a-InGaZnO4 (low density, 5.24 g/cc), Zn atom (bonded to 4 O at 1.96 to 2.05 Å), quenched, defect-free, sample ID 8; r²SCAN with semicore states (remark: such values missed their lab check; a learned potential made the glass; the sign means little, as η is near 1); ⁶⁷Zn quadrupolar coupling constant C_Q -12.9 MHz